Fe3Co4Ga in P4/mmm by WC => calculated band gap 0.00 eV
Cd3Si2Y2 in C2/m, at the lattice parameters of Y2Al3Si2 by PET-OMat-S (machine-learned potential) => bulk modulus B0 123 GPa
iron digermanide (FeGe2) in P4/mmm, collinear AFM, moments changing sign from one (110) plane to the next by WC (remark: doubtful: it includes the strain energy of another functional's geometry) => total energy with respect to the ferromagnetically initialised solution 1.69 meV per Fe atom
Cu4MnS5 in I-4, -2% biaxial strain parallel to (001) by BEEF-vdW => density of states within about 0.2 eV of the Fermi energy 0.506 states/eV per atom, spin polarization around the Fermi energy 31.28 %, highest spin moment of any atom 1.803 μ_B